* ordered Cd$_{0.2}$Zn$_{0.8}$Se [R3m, no. 160]: PBEsol formation energy -0.63 eV/atom
* SbTaAs$_{2}$Cl$_{2}$ [P3m1, no. 156]: PET-OMat-S (machine-learned potential) (remark: doubtful: it includes the strain energy of another functional's geometry) formation energy -0.27 eV/atom